Simulation summary

vacant N site near the boundary between Al2SiO5 and GaN(0001), 4.1 Å deep in GaN from interface 1, the Ga-polar (0001) face of GaN in contact with Al2SiO5, 4-fold Ga coordinated by hybrid DFT (HSE06) (remark: one site in one model; this method missed its lab check) -> Fermi level above the amorphous Al2SiO5 VBM at which charge states +1 and 0 have equal formation energy 3.74 eV, trap level (+1/0) below E_C of a-Al2SiO5 1.98 eV, 0/-1 trap level above the GaN valence band edge 3.06 eV, (0/-1) charge transition level below the CBM of GaN 0.15 eV, Fermi level above the amorphous Al2SiO5 VBM at which charge states 0 and -1 have equal formation energy 3.84 eV, trap level (0/-1) below E_C of a-Al2SiO5 1.87 eV